DFT results

With r²SCAN+SOC, we obtain for monoclinic Tl3Ca2PaSe6 (#12) a valence spin splitting of 0.00 meV, a valence spin splitting coefficient α of 0.00 eV Å, a conduction spin splitting of 0.00 meV and a conduction spin splitting coefficient α of 0.00 eV Å.
With r²SCAN+rVV10, we obtain for monoclinic SbAsTe3 (#12) a bulk over shear modulus of 1.45, a longitudinal sound speed of 2.79 km/s, a transverse sound speed of 1.67 km/s, a mean sound speed of 1.85 km/s, a Debye temperature of 174 K and a minimum lattice thermal conductivity of 0.34 W/(m K).
Calculations on orthorhombic LaAg3In2 (#65) with DFT (r2SCAN) yield an electrons per atom (filled shells, La 5d) of 2.2, a band centre from the Fermi level (filled shells, La 5d) of -1.94 eV, an electrons per atom (filled shells, La 4f) of 0.1, a band centre from the Fermi level (filled shells, La 4f) of -1.58 eV, an electrons per atom (filled shells, Ag 4d) of 9.8 and a band centre from the Fermi level (filled shells, Ag 4d) of -5.12 eV.
With r²SCAN+rVV10, we obtain for KHIBr (Pm) an electron effective mass of 0.40 m_e.
With DFT (r2SCAN), we obtain for orthorhombic PdCu5Ga2 (#55) an electrons per atom (filled shells, Ga 4p) of 2.6 and a band centre from the Fermi level (filled shells, Ga 4p) of -4.17 eV.
Calculations on Zr4AgIn (Cmmm) with DFT (r2SCAN) yield an electrons per atom (filled shells, In 5p) of 2.5 and a band centre from the Fermi level (filled shells, In 5p) of -2.43 eV.
With DFT (r2SCAN), we obtain for FeRu6Al5 (Cmmm) a mean Bader charge (Fe) of 0.54 e, a mean Bader charge (Ru) of -1.81 e and a mean Bader charge (Al) of 2.06 e.
Calculations on monoclinic C8H16Au2N8Zn (#12) with r²SCAN+rVV10 yield an elastic constant (C11) of 56.4 GPa, an elastic constant (C12) of 10.2 GPa, an elastic constant (C13) of 7.9 GPa, an elastic constant (C22) of 32.9 GPa, an elastic constant (C23) of 10.0 GPa and an elastic constant (C33) of 16.5 GPa.